Computed values

According to DD-r²SCANH, SmLuO2I2 [P4mm, No. 99] (remark: 4f levels left out) has a calculated energy band gap of 5.1 eV.

According to r²SCAN, W6Re2PtC7 [P-3m1] has a calculated energy band gap of 0.0 eV.

At the r²SCAN level, the Sr3Ca3RhPd2 (10-10) surface [P-62m, No. 189] shows a surface energy γ of 0.5 J m⁻².

According to r²SCAN, Ru2Ir2Cu [P-3m1, No. 164] has a bulk elastic modulus of 306 GPa.

At the r²SCAN+rVV10 level, a (111) slab of AgBiS2 (silver bismuth disulfide) [P4/mmm, No. 123] (remark: perhaps lowered by a distortion) shows a surface energy γ of 0.4 J m⁻².

At the r²SCAN+rVV10 level, KYSe2 [R-3m, No. 166] shows a bulk elastic modulus of 42 GPa.

According to r²SCAN+rVV10, a (20-3) slab of TaOBr3 (tantalum(V) oxybromide) [C2/m, No. 12] has a surface energy γ of 0.1 J m⁻².

At the r²SCAN level, B1 hafnium mononitride shows a density ρ of 13.80 g/cm³, a cohesion energy of 7.45 eV atom⁻¹ and a total density of states (TDOS) at E_F of 0.298 per eV per atom. Experiment gives it a density of 13.8 g/cm³ (cubic, 298 K) and a cohesive energy of 7.99 eV per atom (NaCl type).

At the HSE06 level, YMnTiO4F [Pnma, No. 62] shows a magnetic moment per atom of 0.0 μ_B/atom.

At the r²SCAN level, Ta2Nb3Ni17TlSb2 [P4/mmm, No. 123] shows a volume of 14 Å^3/atom.

At the r²SCAN level, Th2Pt2Sn [P4/mbm, No. 127] shows a volume of 24 Å^3/atom.

According to r²SCANh, Ag2AlBSe4 [I-4, No. 82] has a calculated energy band gap of 2.4 eV.

According to r²SCAN, Sc3ZrN4 [I4/mmm] has a magnetic moment per atom of 0.0 μ_B/atom.

According to r²SCAN, Cd2SnO4 (cadmium orthostannate) [Pbca, No. 61] (remark: no self-trapped carrier was found) has a self-trapping energy of the electron polaron of 0.00 eV.

At the r²SCAN level, SrCaAlTaO6 [Pc] shows a density ρ of 6.25 g/cm³, an energy above the convex hull of competing phases of 16 meV per atom and a cohesion energy of 6.60 eV atom⁻¹.

At the GGA-PBEsol level, TiWRe2 [Fm-3m, No. 225] shows a ΔH_f of -0.3 eV atom⁻¹.